Simulation summary

TiVB₄ in P6/mmm / phonons alone in r²SCAN, at 300 K / mean free path of conduction electrons at 300 K with the r2SCAN meta-GGA: 11.6 nm
ScZr₄B₄C₃ in P-3m1 / phonons alone in r²SCAN, at 300 K / mean free path of conduction electrons at 300 K with the r2SCAN meta-GGA: 21.3 nm
CaCuZn₄ in P-6m2 / phonons alone in r²SCAN, at 300 K / mean free path of conduction electrons at 300 K with the r2SCAN meta-GGA: 7.5 nm
Ti₃Fe₂Ru in P-3m1 / phonons alone in r²SCAN, at 300 K / mean free path of conduction electrons at 300 K with the r2SCAN meta-GGA: 35.8 nm
ScPtAl in Pnma / phonons alone in r²SCAN, at 300 K / mean free path of conduction electrons at 300 K with the r2SCAN meta-GGA: 6.9 nm